Computed values

DD-r²SCAN gives a complex of a potassium interstitial and a gallium-for-silicon substitution (Kᵢ–Ga_Si) in α-quartz SiO₂ (in its lowest form at each charge) (remark: the supercell may bias an open shell's anisotropy; depends on the cell's size; not checked against measurements) a formation energy shift per percent of tensile biaxial (001) strain, q = +1, at EF = EV of -199 meV/%, a minimum ∂E_form/∂ε over orientations, uniaxial tension along [100] with lateral relaxation, charge state +1, Fermi level at Ev of -117 meV/% and a maximum strain derivative of the defect formation energy over orientations, uniaxial tension along [100], charge state +1, Fermi level at the VBM of -26 meV/%.
r²SCAN gives a complex of a silicon-for-hafnium substitution and a niobium-for-hafnium substitution (SiHf–NbHf) in monoclinic HfO₂ (in its lowest form at each charge) (remark: the supercell may bias an open shell's anisotropy; not checked against measurements) a formation energy shift per percent of tensile biaxial (001) strain, q = -1, at EF = EV of 214 meV/% and a strain derivative of the defect formation energy under uniaxial tension along [100], charge state -1, Fermi level at the VBM of -14 meV/%.
DD-r²SCAN predicts that a complex of a copper interstitial and a calcium-for-aluminum substitution (Cuᵢ–Ca_Al) in α-Al₂O₃ (R3̄c) (in its lowest form at each charge) (remark: the supercell may bias an open shell's anisotropy; not checked against measurements) has a formation energy shift per percent of tensile biaxial (001) strain, q = +2, at EF = EV of -368 meV/%, a minimum ∂E_form/∂ε over orientations, uniaxial tension along [100] with lateral relaxation, charge state +2, Fermi level at Ev of -144 meV/% and a maximum strain derivative of the defect formation energy over orientations, uniaxial tension along [100], charge state +2, Fermi level at the VBM of -121 meV/%.
r²SCAN predicts that a complex of a titanium-for-hafnium substitution and a phosphorus-for-silicon substitution (TiHf–PSi) in hafnon (HfSiO₄) (in its lowest form at each charge) (remark: the supercell may bias an open shell's anisotropy; not checked against measurements) has a formation energy shift per percent of tensile biaxial (001) strain, q = -1, at EF = EV of -68 meV/%, a minimum ∂E_form/∂ε over orientations, uniaxial tension along [100] with lateral relaxation, charge state -1, Fermi level at Ev of -42 meV/% and a maximum strain derivative of the defect formation energy over orientations, uniaxial tension along [100], charge state -1, Fermi level at the VBM of -23 meV/%.
r²SCAN gives Sr on Zr's site next to Ta on Zr's site in monoclinic ZrO2 (P21/c) (in its lowest form at each charge) (remark: the supercell may bias an open shell's anisotropy; not checked against measurements) a formation energy shift per percent of tensile biaxial (001) strain, q = -2, at EF = EV of -246 meV/% and a strain derivative of the defect formation energy under uniaxial tension along [100], charge state -2, Fermi level at the VBM of -134 meV/%.
r²SCAN gives a complex of a zirconium-for-gallium substitution and an iron-for-gallium substitution (ZrGa–FeGa) in monoclinic Ga₂O₃ (in its lowest form at each charge) (remark: the supercell may bias an open shell's anisotropy; not checked against measurements) a formation energy shift per percent of tensile biaxial (001) strain, q = +1, at EF = EV of -160 meV/% and a strain derivative of the defect formation energy under uniaxial tension along [100], charge state +1, Fermi level at the VBM of -29 meV/%.
HSE06 predicts that Ga on Sn's site next to In on Sn's site in rutile SnO2 (P42/mnm) (in its lowest form at each charge) (remark: the supercell may bias an open shell's anisotropy; not checked against measurements) has a formation energy shift per percent of tensile biaxial (001) strain, q = -1, at EF = EV of -41 meV/% and a strain derivative of the defect formation energy under uniaxial tension along [100], charge state -1, Fermi level at the VBM of -9 meV/%.